DFT results

r2SCAN+rVV10 on rescaled r2SCAN geometries run on tetragonal Ti2CN (space group I41/amd), F trapped at a vacancy of Ti (remark: not checked against measurements; the lowest interstitial has a host atom off its site, which may take a high barrier to reach; in the undisturbed crystal it would dissolve less, bind to vacancies much more strongly and perhaps move faster) finished: log10 of the vacancy concentration per host atom required to trap 50% of the F at 100 °C = -54.5, log10 of the vacancy concentration per host atom required to trap 50% of the F at 400 °C = -30.3, log10 of the vacancy concentration per host atom required to trap 50% of the F at 800 °C = -19.1
RPBE on rescaled r2SCAN geometries run on hexagonal NbB2 (niobium diboride) (space group P6/mmm), F trapped at a vacancy of Nb (remark: not checked against measurements; the real crystal is probably full of vacancies, unlike this ideal one) finished: log10 of the vacancy concentration per host atom required to trap 50% of the F at 100 °C = -46.4, log10 of the vacancy concentration per host atom required to trap 50% of the F at 400 °C = -26.1, log10 of the vacancy concentration per host atom required to trap 50% of the F at 800 °C = -16.7
r2SCAN+rVV10 on rescaled r2SCAN geometries run on ZrB2 (space group P6/mmm), F trapped at a vacancy of B (remark: not checked against measurements) finished: log10 of the vacancy concentration per host atom required to trap 50% of the F at 100 °C = -46.0, log10 of the vacancy concentration per host atom required to trap 50% of the F at 400 °C = -25.7, log10 of the vacancy concentration per host atom required to trap 50% of the F at 800 °C = -16.4
r2SCAN+rVV10 on rescaled r2SCAN geometries run on Ni2Al3 (space group P-3m1), F trapped at a vacancy of Ni (remark: not checked against measurements) finished: log10 of the vacancy concentration per host atom required to trap 50% of the F at 100 °C = -14.6, log10 of the vacancy concentration per host atom required to trap 50% of the F at 400 °C = -8.3, log10 of the vacancy concentration per host atom required to trap 50% of the F at 800 °C = -5.4